DFT results

Task: estimate the r2SCAN ΔSCF result for S on the O site next to Sn on the Si site in α-quartz silicon dioxide (space group #154) (charge 0, atom: S with 1 Si at 2.08 Å and 1 Sn at 2.31 Å, part of the defect) (remark: such values missed their lab check, which had only other elements).
Answer: ΔE_B(S 2p) relative to S_O (q = 0) 0.25 eV, initial-state term of ΔE_B(S 2p) (reference: S on the O site, defect charge 0) 0.56 eV and final-state contribution to the S 2p core-level shift relative to S on the O site in charge state 0 -0.31 eV

Q: What does PBEsol (partly with r2SCAN force constants) + T-matrix and Boltzmann transport give for As on the Zn site in indium gallium zinc oxide (space group #160) (ordered host, 1×10²⁰ defects per cm³ in charge state +3, excluding free-carrier scattering) (remark: the same calculation in r2SCAN missed its lab check on dopants that give free carriers; the defect's scattering is probably a little low; the real, disordered material conducts heat much less well)?
A: The phonon thermal conductivity normal to the c-axis at 300 K is 18.1 W/(m K) and the phonon thermal conductivity parallel to the c-axis at T = 300 K is 13.7 W/(m K).

Q: What does r2SCAN+rVV10 give for the removal of one surface atom as RuBr(g) on initially bare Ru(0001), after adsorbing 7.9 Br per nm² (0.76 nm² cell) (remark: not checked against measurements; an upper bound)?
A: The removal energy at the easiest site found, with any ligands taken from the surface is 6.90 eV.

Q: What does r2SCAN+rVV10 give for MoF6 adsorbed on hydroxylated monoclinic HfO2(-111), with 2.3 terminal OH, 2.3 bridging OH and 2.3 H2O per nm² (coverage 0.76 per nm², intact) (remark: a bond of the surface opens)?
A: The shortest F(adsorbate)-Hf(surface) bond length is 2.09 Å, the shortest Mo(adsorbate)-O(surface) bond length is 1.92 Å, the shortest donor-H-to-acceptor distance in O-H···F hydrogen bonds from the surface is 1.79 Å and the largest adsorption-induced change in Mo-F bond length is 0.320 Å.